DFT results

Formula & Space group & Case & Method & Remark & Result & measured \\
\hline
Ga4SSe3 & Cm & - & r2SCAN+D3(BJ) & - & orientationally averaged effective hole mass (harmonic average) 0.362 m_0 & - \\
ordered SnS₁.₅Se₀.₅ & Cm & 2D sheet, thickness of 2 layers & PBE+D3(BJ) & - & cleavage energy 0.34 J/m² & - \\
fcc titanium & - & neutral V_Ti defect, vs. pure elements, 27 atoms/cell & MEAM (force field) & - & E_f 1.74 eV & Ti (P63/mmc): vacancy formation energy = 1.27 eV \\
monoclinic cobalt diarsenide & - & - & DFT-PBEsol & doubtful: the gap is so narrow that the bands may be crossed or inverted & calculated Eg (direct) 0.233 eV & band gap = 0.35 eV (thermal gap, approximate) \\
ZnO (zinc oxide) & Immm & neutral V_Zn defect, 32-atom supercell at -1% (110) epitaxial strain & DFT-PBE & - & total magnetic moment per cell 1.929 μB; maximum local spin moment 0.083 μB & - \\
Mo₆AlSi & Pm-3 & As_Si defect, site fraction 1/4 & DFT-PBE & - & electronic density of states near the Fermi level (within about 0.4 eV) 0.490 states/eV per atom & - \\
Hf₄Ta₂In₅ & C2/c & - & SevenNet-0 (machine-learned potential) & - & modulus of rigidity (Hill average) 33.34 GPa; Hill-averaged Young's modulus 91.26 GPa; highest Gamma-point phonon wavenumber of the calculated cell 190.6 cm-1; ΔH_mix relative to Ta₆In₅ (P63/mmc) and Hf₆In₅ (P63/mmc) -21.98 meV/atom & - \\
TaNbW2 & C2/c & (001) surface, 9.2 Å film & DFT-PBE & - & surface energy per unit area 2.72 J/m² & - \\
PdCo6AgIn4 & Pmm2 & - & DFT (LDA) & - & total magnetic moment per atom 0.58 Bohr magnetons per atom & - \\
monoclinic zirconium dioxide & P2₁/c & (010) surface plane, 10.4-Å-thick slab & DFT (LDA) & - & EA 1.79 eV & ZrO2 (phase not stated): electron affinity = 2.5 eV \\
SnPtSSe₃ & Pm & - & vdW-DF-cx & - & volume 22.8 Å³ per atom & - \\
Sb₂Se₂Te & R-3m & P_Te defect, site fraction 1/7 & PET-OMat-S+D3(BJ) (machine-learned potential) & - & substitution energy E_sub 0.87 eV & - \\